Calculations on the (001) face of Ga₄Au₂Sc₃ (C2/m, no. 12) (14.6-Å-thick slab) with DFT (PBEsol) yield a work function Φ of 4.14 eV.
With HSE06 hybrid DFT, we obtain for the (0001) face of NiPd₃Sb₈ (R3̄, no. 148) (3.7-Å-thick slab) a work function Φ of 4.22 eV.